DFT results

AgZnCrF6 [P-31c] | r2SCAN+U | heat of formation: -2.48 eV atom⁻¹
Ba2Sr3In5Sn [P-6m2] | r2SCAN meta-GGA | heat of formation: -0.60 eV atom⁻¹
La2YAg2 [P2_1/m, #11] | r2SCAN meta-GGA | heat of formation: -0.20 eV atom⁻¹
HfTi5Pd6 [Cmmm] | r2SCAN meta-GGA | heat of formation: -0.55 eV atom⁻¹
C10H12F8 [P2_1/c, #14] | r2SCAN+rVV10 | heat of formation: -0.76 eV atom⁻¹
CoNSe [C2/m, #12] | r2SCAN+rVV10 | heat of formation: -0.12 eV atom⁻¹
YCuSe2 [P3m1, #156] | r2SCAN meta-GGA | heat of formation: -1.42 eV atom⁻¹
LiTlInF6 [P312, #149] | r2SCAN meta-GGA | heat of formation: -2.54 eV atom⁻¹
Y5GaBi2 [Pnma, #62] | r2SCAN+rVV10 | heat of formation: -0.83 eV atom⁻¹
SrZnSi2 [Pnma, #62] | r2SCAN meta-GGA | heat of formation: -0.35 eV atom⁻¹
Ac3CuGa2O9 [P-3m1, #164] | r2SCAN meta-GGA | heat of formation: -2.71 eV atom⁻¹
SrPtUO6 [P-31c] | r2SCAN meta-GGA | heat of formation: -2.44 eV atom⁻¹